Computed values

r²SCAN gives CsFeO$_4$ (No. 62) a ⁵⁷Fe quadrupole splitting of 1.49 mm/s.
r²SCAN predicts that FeK$_2$O$_4$ (No. 62) has a ⁵⁷Fe quadrupole splitting of 0.06 mm/s.
r²SCAN predicts that Cs$_2$FeO$_4$ (No. 62) has a ⁵⁷Fe quadrupole splitting of 0.06 mm/s.